Simulation summary

Calculations on the Gd_C defect in β-silicon carbide (chemical potentials referenced to the elemental phases) with HSE06 (remark: a lower state may be missing; the guest's 4f shell is frozen; not checked against measurements) yield a formation energy in the +1 charge state with the Fermi level at the valence band maximum of 8.73 eV and a formation energy in the 0 charge state with the Fermi level at the valence band maximum of 10.55 eV.
With GGA-PBEsol, we obtain for the (3 -1 1) free surface of cubic ruthenium aluminide (space group Pm-3m) (unreconstructed, vicinal to Al-ended (100), third lowest-energy edge termination in PBEsol at midway chemical potentials, whose least coordinated atom is Al with 7 neighbours, with 1 fewer Al atom per period than the crystal and its terraces would have) (remark: not checked against measurements) a surface energy per unit area (chemical potentials midway between the pure elements' limits) of 2.55 J/m^2.
With rev-vdW-DF2//r2SCAN+rVV10, we obtain for the reaction Hf(NMe2)4 → HfC8H24N4(H)* (in which the surface's O-H bond parts, with what it took from the surface in brackets; Hf(NMe2)4 = tetrakis(dimethylamido)hafnium) at a full inhibitor layer of butylphosphonic acid (bound by BuPO3H2 + OH* → PC4H10O3* + H2O; 3.3 per nm²) on amorphous HfO2 with 6.7 OH/nm² (1.19 nm² supercell) (remark: not checked against measurements; a product has no bond to the surface, and might desorb; one patch of a glass that a learned potential made) a reaction energy from the separated reactants to the adsorbed products of 0.35 eV.
Calculations on O_N-Va_Si in sinoite (disilicon dinitride oxide) (charge 0, spin 1/2, about C1 symmetry, nucleus: O with 2 Si at 1.63 Å, part of the defect, 3.92 Å from the atom with the most spin) with r2SCAN on HSE06 geometries (remark: in a test radical the isotropic part was over 25% off the all-electron value) yield a ¹⁷O Fermi contact term of -0.14 MHz and a uniaxial hyperfine constant b of the oxygen-17 nucleus (A∥ = a + 2b) of -0.14 MHz.
Calculations on one NH3 molecule in amorphous SiO2 (at one cell's bottleneck, in a ring of 10 Si and 10 O atoms, centred 2.48 Å from the nearest atom of the undisturbed glass, closest contact H to O 2.11 Å) with r2SCAN+rVV10 (remark: not checked against measurements; a learned potential made the glass; a lower path may be missing) yield an E_a for permeation (highest transition state on the easiest route through the glass vs. the free gas) of 0.04 eV, a bottleneck energy of the easiest diffusion path through the glass, relative to the most stable site of 0.78 eV and a zero-point energy (ZPE) correction to the energy barrier for permeation of 0.11 eV.
With PBE0-D3(BJ)/SMD//B3LYP-D4, we obtain for the aqueous-phase Si-Si bond-breaking reaction of HF2⁻ with the SiH-Si dimer of a nine-atom Si(100) cage saturated with hydrogen (a cluster model of silicon) (associative pathway, 3 additional explicit waters, etchant concentration 1 mol/L) (remark: this method missed its lab check) an effective activation Gibbs energy at 25 °C (maximum rise above the lowest preceding minimum, reactants included) of 83.6 kJ mol⁻¹ and a log10 of the per-bond transition state theory rate in s⁻¹ at 25 °C in 1 M etchant of -1.9.
Calculations on wurtzite ZnO (space group P63mc) with r²SCAN yield a unit-cell parameter a of 3.241 Å and a unit cell dimension c of 5.220 Å. Measurements on it find a = 3.249, c = 5.207 Å (wurtzite, 298 K, natural zincite).
With LDA, we obtain for the polar o-phase of ZrO2 (Pca2₁) (+1% biaxial strain in the (001) plane of the film) (remark: not checked against measurements) a tr(ε^S)/3 (static, relative) of 25.5, a through-thickness static dielectric constant at fixed strain of 26.1, an orientationally averaged ε_∞ of 5.51, a static dielectric constant along the long a axis at fixed strain of 22.0, a static relative permittivity ε_r along the b axis at constant strain of 28.4 and a clamped static relative permittivity along the polar axis c of 26.1.
With LAK on r2SCAN geometries, we obtain for an In atom (neighbours O at 2.08, 2.11, 2.17, 2.23, 2.39 and 2.54 Å; nearest metal In at 3.22 Å; 6.06 Å from the defect) at an O vacancy (charge +1; the missing O was bonded to 3 In and 2 Zn; nearest metals In at 2.4 Å, Zn at 2.4 Å, In at 2.5 Å, Zn at 2.5 Å and In at 2.6 Å) in amorphous InGaZnO_x (In/Ga/Zn molar ratio 4/1/1) (remark: a learned potential made the glass; it may ionize in a larger cell; this form is never the stable one in HSE06) a s-orbital spin population in the atom's PAW sphere of 0.003 electrons, a p component of the local spin magnetization in the PAW sphere of 0.001 electrons and a d-projected spin population within the atomic PAW sphere of 0.000 electrons.
Calculations on aqueous [NbO(NO3)(OH)2(H2O)2] (octahedral, singlet, ligand bound by 1 O; ligand, in any protonation state: nitrate) with ωB97M-V/SMD//B3LYP-D4 with 12 explicit outer waters yield a sum of IAO charges on the outer-shell water molecules of 0.29 e.
Calculations on the reaction SiF2I(a) → SiF2(a) + I(a) on δ-Ni2Si(100), Ni termination, b < a < c axis convention with harmonic transition-state theory on r2SCAN+rVV10//rev-vdW-DF2 (remark: the same calculation in rev-vdW-DF2 missed its lab check on barriers; a bond is so stretched that an adsorbate may be little more than its pieces) yield a 200 °C forward rate constant, log10(k/s⁻¹) of 10.0, a 300 °C forward rate constant, log10(k/s⁻¹) of 10.4 and a 400 °C forward rate constant, log10(k/s⁻¹) of 10.8.
With GGA-PBEsol, we obtain for the Pd_Al defect in L12 scandium trialuminide (remark: not checked against measurements) a defect relaxation volume of -1.6 Å^3, a lowest (most negative or least positive) strain derivative of the formation energy among defect orientations, (001) biaxial tension of -11 meV/%, an upper bound over defect orientations of the formation energy change per unit tensile biaxial strain in the (001) plane of 28 meV/%, a dE_f/dε for uniaxial stress ∥ [100] (ε > 0 in tension, min. over orientations) of -5 meV/% and a highest slope of formation energy vs. tensile strain among defect orientations, uniaxial stress along [100] of 27 meV/%.
Calculations on the gas-phase reaction Mo(NEtMe)6 → Mo(NHMe)(NEtMe)5 + C2H4 with transition-state theory on PBE0-D3(BJ) (remark: not checked against measurements) yield a log10[k∞(200 °C)/s⁻¹] of -14.6, a log10[k∞(300 °C)/s⁻¹] of -9.6 and a log10[k∞(400 °C)/s⁻¹] of -6.1.
Calculations on a self-adatom on bcc W(110) (bulk-terminated surface) with PBEsol + transition-state theory with r2SCAN vibrations (remark: the same calculation in r2SCAN missed its lab check) yield a decimal logarithm of the defect diffusivity in cm²/s for surface migration across [001] at 300 °C of -11.1, a log10 of the surface diffusivity δD_s perpendicular to [001] in cm³/s at 100 °C of -41.7, a log10 of the surface diffusivity δD_s perpendicular to [001] in cm³/s at 300 °C of -30.6 and a log10 of the surface diffusivity δD_s perpendicular to [001] in cm³/s at 400 °C of -27.5.
Calculations on the aqueous equilibrium [VOF4]²⁻ + F⁻ ⇌ [VOF5]³⁻ with PBE0-D3(BJ)/SMD//B3LYP-D4 with no outer waters (remark: the same calculation in ωB97M-V/SMD missed its lab check; the method's mean absolute error on like measurements is 8.8 log units) yield a common logarithm of the equilibrium binding constant at 25 °C of -2.5.
Calculations on the gas-phase reaction MoOF4 + SiH3NHSiH3 → Mo(N(SiH3)2)(OH)F4 (second reactant: a molecular model of an imide bridge; surface modeled: silicon nitride) with r2SCAN-D4//ωB97X-D3(BJ) (remark: not checked against measurements) yield a molar reaction enthalpy Δ_rH at T = 298 K of 37.3 kJ mol⁻¹.